Calculated properties

monoclinic zirconia [P2_1/c], Nb atom occupying a Zr lattice site adjacent to a La atom occupying a Zr lattice site, charge +1, spin 1/2, about C1 symmetry, nucleus: Nb with 7 O at 1.87 to 2.30 Å, part of the defect, 4.65 Å from the atom with the most spin by r2SCAN on HSE06 geometries (remark: transition-metal guests' couplings missed their lab check; a lower, rearranged state exists; in a test radical the isotropic part was over 25% off the all-electron value) → ⁹³Nb Fermi contact hyperfine coupling a_iso -0.44 MHz, anisotropic hyperfine constant b of ⁹³Nb (A∥ = a + 2b) 0.19 MHz
rutile tin dioxide [P4_2/mnm], Nb atom occupying a Sn lattice site adjacent to an Al atom occupying a Sn lattice site, charge +1, spin 1/2, about Cs symmetry, nucleus: Nb with 6 O at 1.89 to 2.08 Å, part of the defect, 4.69 Å from the atom with the most spin by DFT-HSE06 (remark: transition-metal guests' couplings missed their lab check) → ⁹³Nb Fermi contact hyperfine coupling a_iso -0.32 MHz, anisotropic hyperfine constant b of ⁹³Nb (A∥ = a + 2b) 0.17 MHz